{"formula": "BaFe3Ga3", "sg": "P21/m", "xc": "DFT (PBEsol)", "largest atomic moment [μB]": 2.17, "magnetisation [T]": 0.00, "size of the spin polarisation at Fermi level [%]": 0.00, "lead of parallel spins over the best other order [meV per magnetic atom]": -4}
{"formula": "MgNiIr5CdB2", "sg": "Cmmm", "xc": "r2SCAN+U", "largest atomic moment [μB]": 1.17, "magnetisation [T]": 0.00, "size of the spin polarisation at Fermi level [%]": 0.00, "lead of parallel spins over the best other order [meV per magnetic atom]": -24}
{"formula": "gadolinium oxide", "sg": "R-3c", "xc": "DFT (r2SCAN)", "largest atomic moment [μB]": 6.85, "magnetisation [T]": 0.00, "lead of parallel spins over the best other order [meV per magnetic atom]": -5}
{"formula": "Co3AuGa2", "sg": "Pmma", "xc": "DFT (r2SCAN)", "remark": "the magnetic order is undecided", "largest atomic moment [μB]": 1.72, "magnetisation [T]": 0.70, "size of the spin polarisation at Fermi level [%]": 51, "lead of parallel spins over the best other order [meV per magnetic atom]": 3}